Calculated properties

| Crystal | Symmetry | System | Functional | Remark | ¹⁷⁷Hf HFC principal value Aii (lowest in magnitude) [MHz] | Intermediate-magnitude principal value of the ¹⁷⁷Hf hyperfine tensor [MHz] | Largest-magnitude principal value of the ¹⁷⁷Hf hyperfine tensor [MHz] |
|---|---|---|---|---|---|---|---|
| monoclinic hafnium dioxide | P21/c, #14 | Sn-C pair (Sn_Hf–C_O), charge -1, spin 1/2, on the O site with 4 Hf at a mean 2.20 Å, about C1 symmetry, nucleus: Hf with 6 O at 2.06 to 2.27 Å and 1 C at 2.28 Å, 2.28 Å from the atom with the most spin | HSE06 hybrid DFT | this charge is never the stable one; the isotropic part lacks core polarization | -12.3 | -12.8 | -14.4 |
| ordered Hf0.5Zr0.5O2 | Pc, #7 | C-Al pair (C_O–Al_Zr), polar orthorhombic phase, Hf and Zr in alternate (001) planes, charge 0, spin 1/2, on the O site with 1 Hf and 2 Zr at a mean 2.11 Å, about C1 symmetry, nucleus: Hf with 7 O at 2.03 to 2.84 Å and 1 C at 2.31 Å, 2.31 Å from the atom with the most spin | HSE06 hybrid DFT | the isotropic part lacks core polarization | -26.0 | -27.1 | -27.9 |